Calculated properties

Compound, Space group, Case, Method, Work function [eV]
cubic CoCuInNb(110) surface, #216, 4.3 Å thick layer, r²SCAN+rVV10, 4.51
Rh₂Sc₃, -, "(0001)-oriented slab, ca. 11 Å thick, outermost scandium exchanged for lutetium", GGA-PBEsol, 2.55
monoclinic HgP₂(112̄0) surface, #8, 6.7 Å thick layer, MS-PBEl, 4.73
cubic CoGaMo(110) surface, #216, 5.9 Å thick layer, GGA-PBEsol, 4.51